First-principles data

DFT-HSE06 gives Zr₄NiCu (Cmmm, No. 65) (with the lattice vectors of Zr₄PdCu) a calculated bandgap energy of 0.0 eV.
DFT-r2SCAN predicts that SnGeO₂ (P4/nmm, No. 129) has a calculated bandgap energy of 0.9 eV.
DFT-PBEsol predicts that MgPt₃O₆ (Cmmm, No. 65) has a calculated bandgap energy of 0.3 eV.
DFT-PBEsol gives WAs₂ (C2/m, No. 12) (uniaxial strain ∥ [010]: +1%) a calculated bandgap energy of 0.0 eV.
HISS+SOC gives antiperovskite Sr₃PbO (+2% equibiaxial strain in (110), other strain components zero) (remark: doubtful: the gap is so narrow that the bands may be crossed or inverted) a calculated bandgap energy of 0.0 eV.
DFT-r2SCAN predicts that CdHg₂ZnTe₄ (P-4m2, No. 115) has a calculated bandgap energy of 0.4 eV.
HISS gives stannite-type Cu₂ZnGeS₄ a calculated bandgap energy of 2.2 eV. When Cu2ZnGeS4 (I-42m) is measured, the band gap is 2.25 eV (stannite, 300 K, direct).
revTPSS gives MgP₄ (P2₁/c, No. 14) (at 2.5 gigapascals) a calculated bandgap energy of 0.5 eV.
DFT-HSE06 predicts that ZnIn₃PTe₄ (P1, No. 1) has a calculated bandgap energy of 1.6 eV.
DFT-HSE06 gives Y₂TaNbSi₂ (P-4m2, No. 115) a calculated bandgap energy of 0.0 eV.
DSH gives Mg₂Cd₂HgSeTe₄ (Cm, No. 8) a calculated bandgap energy of 2.0 eV.
HISS+SOC predicts that NaLi₂AcP₂ (P-3m1, No. 164) (-3% (0001) biaxial strain) has a calculated bandgap energy of 1.5 eV.
GW (G0W0 from PBEsol) gives CsRbLi₂Hg₂Te₄ (Cmm2, No. 35) a calculated bandgap energy of 2.7 eV.
DFT-HSE06 gives RbNa4AuP2 (R-3m) a calculated bandgap energy of 1.1 eV.
DFT-r2SCAN gives BePb₄S₅ (Immm, No. 71) (remark: doubtful: the gap is so narrow that the bands may be crossed or inverted) a calculated bandgap energy of 0.1 eV.
DFT-PBEsol gives Ge₄AsP₃ (I4mm, No. 107) (at 9 gigapascals) a calculated bandgap energy of 0.0 eV.
LAK gives Mg3ZnO4 (Pmmm) (-3% uniaxial strain along [010], other dimensions held) a calculated bandgap energy of 4.2 eV.
DFT-PBEsol gives Na₂Fe₂OSe₂ (I4/mmm, No. 139) a calculated bandgap energy of 0.0 eV.
evGW0@r2SCAN gives HfSSe (P3m1, No. 156) (at 8 gigapascals) a calculated bandgap energy of 0.7 eV.
DFT-PBEsol gives Cd₄Mg₂STe₅ (P3m1, No. 156) a calculated bandgap energy of 0.9 eV.
TASK predicts that Al2SSe2 (Cc) (-2% biaxial strain in the (010) plane) has a calculated bandgap energy of 4.4 eV.
DFT-HSE06 gives TiHfNbIr (F-43m) a calculated bandgap energy of 0.0 eV.
DFT-r2SCAN predicts that Sn₂GeSi (P-4m2, No. 115) has a calculated bandgap energy of 0.3 eV.
PBEsol+DMFT predicts that Co₄In₃Ge (Pmmm, No. 47) has a calculated bandgap energy of 0.0 eV.